DFT results

## RhCu₃Al₆ (space group P3m1), Sn_Al center (site 1 of 6), substituted fraction x = 1/18
OFR2 results
density of states within about 0.4 eV of the Fermi level: 0.216 states/eV per atom

## Ti₂AlN MAX phase, Rh_Al center, 25% Rh-doped
DFT (PBEsol) results
density of states within about 0.4 eV of the Fermi level: 0.513 states/eV per atom